Simulation summary

hydroxylated (-111) face of monoclinic-phase HfO2 bearing 2.3 terminal and 2.3 bridging OH groups per square nanometer, surface Hf atom (bonded to 6 O, and to O of the adsorbate; 1.9 Å below the adsorbate-free surface's top heavy atom; one of 2 alike) beside intact adsorbed 2,2,6,6-tetramethyl-3,5-heptanedione (enol), adsorbed at an areal density of 0.57/nm² by PBEsol ΔSCF on r2SCAN+rVV10 geometries (remark: its lab check passed, but had no case like this; at best metastable, as a reacted form is lower; less sure for a transition metal in a compound) → hafnium 4f7/2 core-electron binding energy shift (ΔCEBE) from the same level in the substrate 0.15 eV